Calculated properties

- Hf2GeSiO8 (space group I-4): MACE-MPA-0 (machine-learned potential) c44 76.56 GPa, ν_VRH 0.311, polycrystalline P-wave velocity 6.669 km/s, polycrystalline transverse sound velocity 3.494 km/s, elastic-constant Debye temperature TD 535.5 K
- CaLaPbSn5 (space group Pmm2), 1:1 superlattice: PET-OMat-S (machine-learned potential) Hill-averaged shear modulus GH 19.24 GPa, VRH Young's modulus 50.74 GPa, maximum zone-centre phonon frequency ω_max of the modelled cell 160.7 1/cm, ν_VRH 0.319, polycrystalline P-wave velocity 3.160 km/s, polycrystalline transverse sound velocity 1.630 km/s
- InSe (indium monoselenide), free-standing 2D crystal, bilayer, one layer rotated by 180°, Se directly above In: PBE+D3(BJ) valence band maximum below the vacuum level 5.7 eV
- KLaRu2O6 (space group P4/mmm): PW91 (remark: doubtful) magnetization M 0.0 μ_B/atom
- AuAgInSn (space group Pmm2), 1 + 1 superlattice: GGA-PBEsol density of states within about 0.4 eV of the Fermi energy 0.337 states/eV per atom
- SrPbPI, sheet: GGA-PBE (remark: doubtful) E_vac − E_CBM 5.0 eV
- W3Mo (space group P2/m): GGA-PBEsol formation energy from the elements 0.0 eV per atom
- Ag2GaAlS4 (space group I-4): PBE+D3 (remark: doubtful: it includes the strain energy of another functional's geometry) formation energy from the elements -0.8 eV per atom
- HfSSe, free-standing 2D crystal, 2L, θ = 180°, S atop S: GGA-PBEsol (remark: doubtful) E_vac − E_CBM 5.2 eV
- Al2SbAs (space group P-4m2), 1:1 superlattice: GGA-PBE electron effective mass 0.11 m₀
- Cd2MgZnTe4 (space group P2221), 2 + 2 superlattice: GGA-PBEsol density ρ 5.298 g/cm3, mean distance to the closest neighbouring atom 2.718 angstrom, length of lattice vector a 6.385 angstrom, b-axis length 12.76 angstrom, unit-cell parameter c 6.348 angstrom, mean bond length at the Zn site for 4-fold coordination 2.645 angstrom
- AlInGa2SbAs3 (space group R3m), 2:2 superlattice: GGA-PBE formation energy from the elements -0.2 eV per atom
- SnPbSSe (space group P3m1), 4 + 4 superlattice: GGA-PBEsol density of states within about 0.4 eV of the Fermi energy 0.114 states/eV per atom
- PdNiTe4 (space group P2/m): r²SCAN (remark: doubtful: it includes the strain energy of another functional's geometry) formation energy from the elements -0.3 eV per atom
- Zn2C2Co3Ni3 (space group R-3m), 1 + 1 superlattice: SevenNet-0 (machine-learned potential) Hill-averaged shear modulus GH 57.93 GPa, VRH Young's modulus 158.5 GPa, ν_VRH 0.368, polycrystalline P-wave velocity 5.912 km/s, polycrystalline transverse sound velocity 2.703 km/s, elastic-constant Debye temperature TD 412.4 K
- AlGaSb2 (space group C222): GGA-PBEsol average volume per atom 23 Å³/atom
- PbTl2GeTe2, free-standing 2D crystal: PBE+D3(BJ) length of lattice vector a 4.458 angstrom, mean distance to the closest neighbouring atom 2.811 angstrom, geometric thickness (center to center of the outermost atoms) 9.294 angstrom
- ZrSnSe2S2 (space group Pm), 1 + 1 superlattice: PBE+D3(BJ) mean bond length at the S site for 3-fold coordination 2.595 angstrom, mean bond length at the Se site for 3-fold coordination 2.716 angstrom
- HfTiPd2Cd2Zn2 (space group Pmm2), 1:1 superlattice: rSCAN (remark: doubtful: the average over energy may be far from the value at the Fermi level itself, and can even change the other way) density of states within about 0.4 eV of the Fermi energy 0.606 states/eV per atom
- TaS2 (tantalum(IV) sulfide), free-standing 2D crystal, bilayer, one layer rotated by 180°, S directly above Ta: DFT-LDA electron work function 6.2 eV
- L10 NiFe: GGA-PBE formation energy from the elements -0.1 eV per atom
- HfTiTaNbN4 (space group P2), 2 + 2 superlattice: GGA-PBE density of states within about 0.4 eV of the Fermi energy 0.418 states/eV per atom
- CsRbSn2Br6 (space group P4/mmm), 2:2 superlattice: GGA-PBE average volume per atom 41 Å³/atom
- SrEuTl4 (space group P-6m2), 1:1 superlattice: PET-OMat-S (machine-learned potential) incompressibility 28 GPa